Relaxed structures from a DFT study of N on Ge's site in GeSi3 (P-4m2)

They can include metastable forms and reference structures, such as a clean host or a free molecule. Learned potentials proposed many of the starting structures, and made any amorphous part.

A periodic cell (Ge11NSi36, charge +1), relaxed in r2SCAN:
48
Lattice="-3.8855 -7.7711 -5.4926 3.8855 -7.7711 5.4926 -7.7711 3.8855 5.4926" pbc="T T T"
Si -5.879 -5.774 -2.699
Si -1.936 -5.83 -2.722
Si -1.978 -11.588 -1.459
Si -1.976 -7.79 -1.381
Si -5.831 -7.746 -1.403
Si -1.978 -3.863 -1.369
Si -5.934 -3.82 -1.346
Ge -3.878 -11.631 0.008
Ge -3.922 -7.795 0.049
Ge -7.962 -3.898 0.021
Ge -3.942 -3.88 0.025
Ge 0.007 -3.888 0.023
Si -0.008 -1.685 1.046
Si -7.765 -5.831 1.401
Si -3.867 -5.83 1.415
Si -7.782 -1.94 1.404
Si -3.896 -1.931 1.422
Si -3.937 -9.747 1.489
Si 0.007 -9.672 1.474
Si 0.066 -5.848 1.478
Si -0.027 -13.255 1.595
Si -9.773 -5.747 2.622
Si -1.878 -1.831 2.626
Si -5.815 -5.834 2.741
Si -5.845 -1.961 2.747
Si -1.958 -9.68 2.783
Si -1.909 -5.797 2.755
Si -5.927 -9.787 2.855
Si -1.879 -3.799 4.017
Si -5.781 -7.777 4.082
Si -1.831 -7.73 4.111
Si -5.817 -3.897 4.089
Si -5.852 -0.017 4.071
Si -6.197 -11.778 4.253
Si 2.308 -7.87 4.273
N -7.771 3.437 5.166
Ge -7.762 -7.68 5.427
Ge -3.825 -7.776 5.49
Ge 0.17 -7.771 5.524
Ge -7.76 -3.873 5.499
Ge -3.846 -3.853 5.453
Ge -3.907 0.006 5.478
Si -3.861 -5.818 6.852
Si -0.009 -5.803 6.899
Si -3.877 -1.93 6.883
Si -1.97 -5.83 8.25
Si -5.772 -5.813 8.261
Si -5.722 -1.992 8.343

A periodic cell (Ge11NSi36, charge -1), relaxed in r2SCAN with forces of up to 0.24 eV/Å left:
48
Lattice="-3.8855 -7.7711 -5.4926 3.8855 -7.7711 5.4926 -7.7711 3.8855 5.4926" pbc="T T T"
Si -2.023 -9.69 -2.829
Si -5.756 -5.865 -2.833
Si -2.013 -5.876 -2.826
Si -1.934 -11.632 -1.419
Si -5.834 -7.771 -1.435
Si -1.935 -7.786 -1.422
Si -5.861 -3.932 -1.439
Si -1.965 -3.924 -1.432
Ge -3.866 -11.658 0.025
Ge 0.011 -11.746 0.031
Ge -3.894 -7.791 0.004
Ge -7.876 -3.9 -0.027
Ge -3.911 -3.887 0.007
Ge -0.017 -3.807 0.025
Si -0.013 -13.886 1.166
Si -0.032 -1.68 1.177
Si -7.785 -5.823 1.405
Si -3.876 -5.838 1.404
Si -7.772 -1.964 1.404
Si -3.876 -1.939 1.414
Si -3.907 -9.729 1.453
Si 0.061 -9.734 1.454
Si 0.057 -5.825 1.452
Si -1.884 -1.919 2.68
Si -5.861 -9.767 2.831
Si -1.921 -9.725 2.759
Si -5.826 -5.832 2.752
Si -1.918 -5.826 2.757
Si -5.826 -1.943 2.757
Si 2.016 -5.884 2.852
Si -5.809 -7.776 4.096
Si -1.852 -7.776 4.1
Si -5.803 -3.889 4.102
Si -1.904 -3.855 4.064
Si -5.852 0.008 4.093
Si -6.143 -11.644 4.291
Si 2.261 -7.766 4.32
Ge -3.835 -7.778 5.498
N 3.878 -7.764 5.495
Ge 0.133 -7.747 5.53
Ge -7.751 -3.894 5.519
Ge -3.846 -3.877 5.51
Ge -3.89 0.002 5.493
Si -3.872 -5.839 6.913
Si -3.871 -1.929 6.916
Si -0.023 -5.805 6.962
Si -5.756 -5.784 8.338
Si -1.99 -5.758 8.335
